{"formula": "TiNbC2", "sg": "R-3m", "case": "Zr at the Ti position, site fraction 1/7", "xc": "PBEsol", "density of states within about 0.4 eV of the Fermi energy [states/eV per atom]": 0.312}
{"formula": "ordered Ga0.75Al0.25N", "sg": "Cm", "case": "neutral N-site vacancy (site 3 of 4), 32-site supercell, all Δμ = 0 relative to the elemental phases", "xc": "r²SCAN+D3(BJ)", "remark": "doubtful: it includes the strain energy of another functional's geometry", "defect formation energy [eV]": 4.73}
{"formula": "O3-NaTiO2 (11-20)", "case": "4.5 Å thin film", "xc": "PBE", "density of states within about 0.2 eV of the Fermi energy [states/eV per atom]": 0.171}
{"formula": "Pt2Ge", "sg": "I4/mmm", "xc": "PBE", "a [Å]": 3.996, "lattice parameter c [Å]": 6.419, "ρ_calc [g cm⁻³]": 14.99, "⟨dNN⟩ [Å]": 2.563, "average distance from Ge to its 8 nearest neighbors [Å]": 2.563}
{"formula": "PdIn2", "case": "(010)-oriented slab, film thickness ca. 7 Å, Miller indices {100} in the underlying tetragonal lattice, Sn substitution at the outermost In positions", "xc": "r²SCAN", "remark": "doubtful", "density of states within about 0.2 eV of the Fermi energy [states/eV per atom]": 0.422}
{"formula": "r-boron nitride", "xc": "MS2", "mh* (harmonic average over directions) [m_0]": 0.932}
{"formula": "Ge2BiSbTe5", "sg": "Cm", "case": "(010) surface, 9.1 Å film", "xc": "LAK", "work function [eV]": 4.51}
{"formula": "GeSi4", "sg": "C2/m", "case": "(100) surface, 16.9 Å film, hydrogen-capped", "xc": "HSE06@PBE", "electron affinity χ [eV]": 3.50}